First-principles data

| crystal | symmetry | system | theory | remark | result |
|---|---|---|---|---|---|
| monoclinic Al1 N2 Y1 | C2/m, no. 12 | - | r2SCAN | - | transverse speed of sound in a polycrystal 3.822 km/s; elastic Debye temperature 527.3 K |
| tetragonal Cr1 N1 Nb1 | P4/nmm, no. 129 | - | HISS | without LO-TO splitting | top optical phonon 615 cm-1 |
| rhombohedral As2 La1 Ti1 | R3̄m, no. 166 | - | PBEsol | - | lowest optical phonon at the zone centre (negative if imaginary) 128.6 cm⁻¹; resistivity from phonons at 300 K (in the basal plane) 37.57 μΩ cm; resistivity from phonons at 300 K (along c) 28.19 μΩ cm; electron-phonon coupling constant λ 0.334; electrons' mean free path at 300 K 4.995 nm |
| BaPdZnGa | R3m | - | WC | - | theoretical band gap 0.00 eV |
| monoclinic Ge1 Pb1 Si4 | Cm, no. 8 | - | PBEsol | - | elastic Debye temperature 356.9 K |
| rhombohedral O2 Sr1 Zn1 | R3̄m, no. 166 | - | rigid-ion Morse (force field) | doubtful: it relaxed to a cell whose proportions differ from the given one's by over 8% | lowest optical phonon at the zone centre (negative if imaginary) -81.77 cm⁻¹ |
| cristobalite-type AlPO₄ | I4̄, no. 82 | - | LDA | - | theoretical smallest direct gap 5.586 eV |
| tetragonal Ba2 F2 Mg1 Te2 | P4̄m2, no. 115 | - | SevenNet-0 (machine-learned potential) | without LO-TO splitting | top optical phonon 277 cm-1 |
| cubic Cd6 Hf1 O8 | Fm3̄m, no. 225 | - | OFR2 | - | volume 13.8 Å³/atom |
| monoclinic Pb6 S5 Se1 | C2/m, no. 12 | - | HSE06 | - | volume 27.0 Å³/atom |
| orthorhombic As1 Li4 Na2 Sb1 | Pmm2, no. 25 | - | PBEsol | - | hole mass (harmonic mean over directions) 0.316 m_e |
| tetragonal Mg5 Se1 Te4 | I4̄m2, no. 119 | (001) biaxial strain, ε = -3% | PBEsol | - | static permittivity 7.8 |